[DFT-r2SCAN] wurtzite magnesium sulfide (P6₃mc, no. 186): lattice parameter a = 4.022 Å, c lattice constant = 6.447 Å
[DFT-r2SCAN] SrCuSb (P63/mmc), neutral Sr vacancy, 24-atom cell, from the pure elements: formation enthalpy = 3.64 eV
[TPSS] Au₅Sb (R32, no. 155): near-Fermi-level density of states (DOS, window half-width ≈ 0.4 eV) = 0.285 states/eV per atom
[DFT-PBEsol] Ti₂SnGeO₈ (Immm, no. 71): static ε_r = 115.6